Simulation summary

[HSE06] Zn₆Te₅O [No. 157]: computed band gap = 0.90 eV
[PBEsol] AgAu [No. 129], on the lattice of AgIn: resistivity at 300 K = 13.5 μΩ cm
[PBEsol] Ga₂SbB₂P₅ [No. 8]: mean distance from the Sb site to its 4 nearest neighbours = 2.733 Å
[PET-MAD-S 1.6 (machine-learned potential)] KRhS₂ [No. 166]: lowest optical phonon at the zone centre (negative if imaginary) = 123.1 cm⁻¹, mean lattice thermal conductivity at 300 K = 11.62 W/(m K), lattice thermal conductivity across the c axis at 300 K = 14.97 W/(m K), lattice thermal conductivity along the c axis at 300 K = 4.910 W/(m K), mean lattice thermal conductivity at 300 K with a single isotope of each element = 11.72 W/(m K)